CoFeB (#69); DFT-r2SCAN; bulk modulus K 263 GPa
CuAgF4 (#14); r2SCAN+U; bulk modulus K 55 GPa
CuMg2GaS4 (I-42m); DFT-r2SCAN; bulk modulus K 70 GPa
In4HgTe3 (#121); r2SCAN+rVV10; bulk modulus K 32 GPa
Sc4In2O9 (P-3c1); r2SCAN+rVV10; bulk modulus K 189 GPa
In4NiMg (#63); r2SCAN+rVV10; bulk modulus K 67 GPa
Ba5CdAl5 (P-6m2); DFT-r2SCAN; bulk modulus K 27 GPa
Lu3Sc (P63/mmc); DFT-PBEsol; bulk modulus K 51 GPa
Bi2Mg2La (#164); DFT-PBEsol; bulk modulus K 45 GPa
AlIn5Mg4 (#83); DFT-r2SCAN; bulk modulus K 48 GPa
HfPbS3 (#62); DFT-r2SCAN; bulk modulus K 32 GPa
SrCd2O3 (Immm); DFT-r2SCAN; bulk modulus K 107 GPa
HgPdSr2 (#11); r2SCAN+rVV10; bulk modulus K 38 GPa
Ta2Cr3Si (P63/mmc); r2SCAN+rVV10; bulk modulus K 261 GPa
Ca3BN3 (#123); DFT-r2SCAN; bulk modulus K 88 GPa
RuTm3 (#62); DFT-r2SCAN; bulk modulus K 70 GPa
CaSi7N10 (Pc); r2SCAN+rVV10; bulk modulus K 165 GPa
MgMnTiO4 (Imma); DFT-r2SCAN; bulk modulus K 156 GPa
Ta2Cr2O11 (#166); r2SCAN+U; bulk modulus K 40 GPa
Zn5Se4S (#160); r2SCAN+rVV10; bulk modulus K 70 GPa
Nb4SnC2 (Cmcm); DFT-r2SCAN; bulk modulus K 209 GPa
MnMo2B2 (#127); DFT-r2SCAN; bulk modulus K 276 GPa
PdS2 (C2/c); DFT-r2SCAN; bulk modulus K 61 GPa
Ho3Ni6Ga2 (Im-3m); DFT-r2SCAN; bulk modulus K 114 GPa
ScZr3N4 (Pm-3m); DFT-r2SCAN; bulk modulus K 254 GPa
Sr2Au3As (Imm2); r2SCAN+rVV10; bulk modulus K 65 GPa
Sc4Ni2InSi4 (C2/m); DFT-r2SCAN; bulk modulus K 117 GPa
PtSnTe (Pca21); r2SCAN+rVV10; bulk modulus K 112 GPa
Na2CuP2O7 (C2/c); r2SCAN+U; bulk modulus K 49 GPa
Sn4Sc5 (#64); DFT-r2SCAN; bulk modulus K 72 GPa
Sn3Ru4Sc (#139); DFT-r2SCAN; bulk modulus K 193 GPa
Ni2TiMg3 (#227); DFT-r2SCAN; bulk modulus K 86 GPa